We ran r2SCAN on BaCrReO$_6$ (P312, #149) and found that its heat of formation is -2.3 eV atom⁻¹.
When Y5CS4 (I4/m) is calculated with r2SCAN+rVV10, the heat of formation is -2.0 eV atom⁻¹.
When Cu2BeGeTe4 (I-4) is calculated with HSE06, the heat of formation is -0.3 eV atom⁻¹.
We ran r2SCAN+U on Ba$_{24}$Mn$_7$GeO$_{40}$ (I$\bar{4}$m2, #119) and found that its heat of formation is -2.7 eV atom⁻¹.
We ran r2SCAN+rVV10 on CsEuAsTe$_3$ (P2$_1$/c, #14) and found that its heat of formation is -1.0 eV atom⁻¹.
We ran r2SCAN on FeNi12Sn3 (P4/mmm) and found that its heat of formation is -0.1 eV atom⁻¹.
We ran HSE06+D3 on InGaS$_3$ (Cmc2$_1$, #36) and found that its heat of formation is -0.8 eV atom⁻¹.
When hexagonal MoSi$_2$ is calculated with HSE06, the heat of formation is -0.5 eV atom⁻¹. When MoSi2 (tetragonal, I4/mmm) is measured, the formation enthalpy is -0.4557 eV/atom.